PBEsol ΔSCF on r2SCAN+rVV10 geometries gives a C atom (bonded to 2 H, N and C; C-N 1.41 Å, C-C 1.51 Å) of intact adsorbed NEt3 on Ru(0001), with a quarter layer of O in hcp hollows (2×2) (coverage 0.99 per nm²) (remark: not checked against measurements) a core-level C 1s binding-energy shift (relative to C bonded to 2 H, N and C in gaseous NEt3, after adding the adsorbate-free surface's work function) of -0.65 eV.

PBEsol ΔSCF on r2SCAN+rVV10 geometries gives a C atom (in C3H7Cl2Si; bonded to 2 H, C and Si) of reacted Si(nPr)Cl3 (split into C3H7Cl2Si (on Hf and O) and Cl (on Hf)) on hydroxylated monoclinic HfO2(-111), with 2.3 terminal OH and 2.3 bridging OH per nm² (coverage 0.76 per nm²) (remark: not checked against measurements; other products may be lower) a core-level C 1s binding-energy shift (relative to C bonded to 2 H, C and Si in gaseous Si(nPr)Cl3) of -1.33 eV.

r2SCAN ΔSCF on r2SCAN+rVV10 geometries gives a C atom (in CH4GaO; bonded to 3 H and Ga) of the adsorbed product of the step O-GaMe2* + H2O → O-GaMe(OH)* + CH4 (earlier: GaMe3 binds at O-H and loses Me as CH4) on SiO₂(101) (α-cristobalite, single SiOH: 4.9 nm⁻²) (surface coverage 0.61 nm⁻²) (remark: not checked against measurements; the product may have lower forms) a core-level C 1s binding-energy shift (relative to C bonded to 3 H and Ga in gaseous GaMe3) of 0.43 eV, an initial-state part of the C 1s shift (relative to C bonded to 3 H and Ga in gaseous GaMe3) of 0.98 eV and a final-state (screening) part of the C 1s shift (relative to C bonded to 3 H and Ga in gaseous GaMe3) of -0.55 eV.

PBEsol ΔSCF on r2SCAN+rVV10 geometries predicts that a C atom (bonded to 3 H and Ga; C-Ga 2.00 Å) of intact adsorbed GaMe3 on uncovered (111) face of iridium (surface coverage 0.98 nm⁻²) (remark: not checked against measurements; at best metastable, as a reacted form is lower) has a core-level C 1s binding-energy shift (relative to C bonded to 3 H and Ga in gaseous GaMe3, after adding the adsorbate-free surface's work function) of -0.82 eV.

PBEsol ΔSCF on r2SCAN+rVV10 geometries gives a C atom (in C8H10O2Ru; bonded to 3 C and Ru; one of 2 alike) of the adsorbed product of the step Ru(dmbd)(CO)3 → Ru(dmbd)(CO)2* + CO* (dmbd = 2,3-dimethylbutadiene) on bare Rh(111) (coverage 1.01 per nm²) (remark: not checked against measurements; the product may have lower forms; a charge-transfer final state, so the main line may lie higher) a core-level C 1s binding-energy shift (relative to C bonded to 3 C and Ru in gaseous Ru(dmbd)(CO)3, after adding the adsorbate-free surface's work function) of -1.33 eV.

PBEsol ΔSCF on r2SCAN+rVV10 geometries predicts that a C atom (in C5H6F3O2; bonded to 2 C and O) of reacted trifluoroacetylacetone (enol) (turned into C5H6F3O2 (with H from the slab, on Si)) on 2×1-reconstructed Si(100) slab with both atoms of every dimer singly H-terminated (surface coverage 0.85 nm⁻²) (remark: not checked against measurements; other products may be lower) has a core-level C 1s binding-energy shift (relative to C bonded to O and 2 C in gaseous Htfac, 1.31, 1.38 and 1.48 Å from its heavy neighbours) of -2.50 eV.

r2SCAN ΔSCF on r2SCAN+rVV10 geometries gives a C atom (in C4H11NSi; bonded to 3 H and Si) of reacted SiMe3(NMe2) (split into C4H11NSi (on N and Si), H (on N) and CH3 (on Si)) on clean β-Si₃N₄(0001) surface (surface coverage 0.67 nm⁻²) (remark: not checked against measurements; the surface is metastable, as it has a lower form; other products may be lower) a core-level C 1s binding-energy shift (relative to C bonded to 3 H and Si in gaseous SiMe3(NMe2)) of 0.63 eV, an initial-state part of the C 1s shift (relative to C bonded to 3 H and Si in gaseous SiMe3(NMe2)) of 1.81 eV and a final-state (screening) part of the C 1s shift (relative to C bonded to 3 H and Si in gaseous SiMe3(NMe2)) of -1.18 eV.

HSE06 ΔSCF on r2SCAN+rVV10 geometries gives a C atom (bonded to H, 2 C and Ru; one of 7 alike) of intact adsorbed Ru(EtCp)2 on clean monoclinic ZrO₂(1̄11) surface (surface coverage 0.75 nm⁻²) (remark: not checked against measurements) a core-level C 1s binding-energy shift (relative to C bonded to H, 2 C and Ru in gaseous Ru(EtCp)2, 1.43, 1.43 and 2.18 Å from its heavy neighbours) of 0.12 eV.

PBEsol ΔSCF on r2SCAN+rVV10 geometries gives a C atom (in C2H6AlO3; bonded to 2 H, O and Al) of the adsorbed product of the step O-AlMe2* + O3 → O-AlMe(CH2-OOOH)* (earlier: AlMe3 monomer binds at O-H and loses Me as CH4) on hydroxyl-terminated α-Al₂O₃(0001) at a bridging OH coverage of 15.3 nm⁻² (surface coverage 0.73 nm⁻²) (remark: not checked against measurements; the product may have lower forms) a core-level C 1s binding-energy shift (relative to C bonded to 3 H and Al in gaseous AlMe3) of -0.61 eV.

HSE06 ΔSCF on r2SCAN+rVV10 geometries predicts that a C atom (bonded to 3 H and O) of intact adsorbed MeOH on clean Ge(100)-p(2×2) surface with asymmetric dimers (surface coverage 0.78 nm⁻²) (remark: not checked against measurements; less sure, as electrons probably drifted into a level that the hole pulls down) has a core-level C 1s binding-energy shift (relative to C bonded to 3 H and O in gaseous MeOH) of -0.76 eV.

r2SCAN ΔSCF on HSE06 geometries gives a C atom (bonded to 1 H at 1.09 Å and 3 C at 1.63 to 1.65 Å; 1.5 Å from the defect's centre; 0.9 Å into the 4H-SiC from the interface at the Si face (0001) of 4H-SiC) at a regular C-C bond with added H (charge +1; 0.2 Å into the 4H-SiC from the interface at the Si face (0001) of 4H-SiC) in a stack of SiO₂ on the {0001} faces of 4H-SiC (structural model 4) (remark: atoms' shifts narrowly missed their lab check; one small model of the interface; the passivant doesn't stay bonded at the defect) a core-level C 1s binding-energy shift (relative to the same atom without the defect) of 0.53 eV.

RPBE ΔSCF on r2SCAN+rVV10 geometries gives a C atom (in CH3; bonded to 3 H, and to Al and 2 Ru of the surface) of reacted Pt(MeCp)Me3 (split into C8H12Pt (on Al and Ru), CH3 (on Al and Ru) and H (on Ru)) on clean (110) surface of RuAl (surface coverage 1.00 nm⁻²) (remark: not checked against measurements; other products may be lower) a core-level C 1s binding-energy shift (relative to C bonded to 3 H and Pt in gaseous Pt(MeCp)Me3, after adding the adsorbate-free surface's work function) of -0.52 eV.

r2SCAN ΔSCF on r2SCAN+rVV10 geometries gives a C atom (bonded to 3 H and N; 2.8 Å above the adsorbate-free surface's top heavy atom; one of 4 alike) of intact adsorbed Sn(NMe2)4 on uncovered (110) face of molybdenum (surface coverage 0.89 nm⁻²) (remark: not checked against measurements; at best metastable, as a reacted form is lower) a core-level C 1s binding-energy shift (relative to C bonded to 3 H and N in gaseous Sn(NMe2)4, after adding the adsorbate-free surface's work function) of -1.01 eV, an initial-state part of the C 1s shift (relative to C bonded to 3 H and N in gaseous Sn(NMe2)4, after adding the adsorbate-free surface's work function) of 1.49 eV and a final-state (screening) part of the C 1s shift (relative to C bonded to 3 H and N in gaseous Sn(NMe2)4, after adding the adsorbate-free surface's work function) of -2.50 eV.

r2SCAN ΔSCF on r2SCAN+rVV10 geometries gives a C atom (bonded to 3 H and Ga; C-Ga 2.01 Å) of intact adsorbed GaMe3 on pristine surface of amorphous InGaZnO₄ (surface coverage 0.86 nm⁻²) (remark: not checked against measurements; one small patch, and a learned potential made the glass; at best metastable, as a reacted form is lower) a core-level C 1s binding-energy shift (relative to C bonded to 3 H and Ga in gaseous GaMe3) of -0.30 eV, an initial-state part of the C 1s shift (relative to C bonded to 3 H and Ga in gaseous GaMe3) of 0.95 eV and a final-state (screening) part of the C 1s shift (relative to C bonded to 3 H and Ga in gaseous GaMe3) of -1.25 eV.

r2SCAN ΔSCF predicts that the Si self-interstitial in 4H-SiC [P6₃mc] (4H polytype, charge 0, on the Si site with 4 C at 1.89 to 1.90 Å, atom: C with 5 Si at 1.89 to 2.03 Å, 1.9 Å from the defect) (remark: such values missed their lab check) has a core-level C 1s binding-energy shift (relative to the same site in the perfect crystal) of 0.85 eV, a core-level C 1s binding-energy shift (relative to the mean over C's sites in the perfect crystal) of 0.88 eV, an initial-state part of the C 1s shift (relative to the same site in the perfect crystal) of 1.13 eV and a final-state (screening) part of the C 1s shift (relative to the same site in the perfect crystal) of -0.28 eV.

r2SCAN ΔSCF on r2SCAN+rVV10 geometries gives a C atom (in C4H9O; bonded to 2 H and 2 C; one of 2 alike) of reacted butanal (turned into C4H9O (with H from the slab, on Si)) on Si₀.₅Ge₀.₅(100)-2×1 with 1 ML of H (one on every dimer atom) (surface coverage 0.82 nm⁻²) (remark: not checked against measurements; one random arrangement of the alloy; other products may be lower) a core-level C 1s binding-energy shift (relative to C bonded to 2 H and 2 C in gaseous butanal, 1.52 and 1.52 Å from its heavy neighbours) of -1.68 eV, an initial-state part of the C 1s shift (relative to C bonded to 2 H and 2 C in gaseous butanal, 1.52 and 1.52 Å from its heavy neighbours) of -0.07 eV and a final-state (screening) part of the C 1s shift (relative to C bonded to 2 H and 2 C in gaseous butanal, 1.52 and 1.52 Å from its heavy neighbours) of -1.61 eV.

r2SCAN ΔSCF on r2SCAN+rVV10 geometries gives a C atom (bonded to 2 H, and to 2 Ni and Al of the surface) of intact adsorbed CH2 on clean (110) surface of NiAl (surface coverage 1.08 nm⁻²) (remark: not checked against measurements) a core-level C 1s binding-energy shift (relative to C bonded to 4 H in gaseous CH4, after adding the adsorbate-free surface's work function) of -3.01 eV, an initial-state part of the C 1s shift (relative to C bonded to 4 H in gaseous CH4, after adding the adsorbate-free surface's work function) of 1.86 eV and a final-state (screening) part of the C 1s shift (relative to C bonded to 4 H in gaseous CH4, after adding the adsorbate-free surface's work function) of -4.87 eV.